First-principles data

Calculations on YF3(101) on an InSe(0001) [P63/mmc] substrate with r²SCAN+rVV10 with HSE06 band edges yield a valence band discontinuity ΔEv (positive if higher in YF3) of -4.78 eV and a conduction band discontinuity ΔEc (positive if higher in YF3) of 4.41 eV.
With r²SCAN+rVV10 with HSE06 band edges, we obtain for Sr3Ti2O7(001) on a GaAs(110) substrate, coincidence cell 2 a valence band discontinuity ΔEv (positive if higher in Sr3Ti2O7) of -2.59 eV and a conduction band discontinuity ΔEc (positive if higher in Sr3Ti2O7) of -0.439 eV.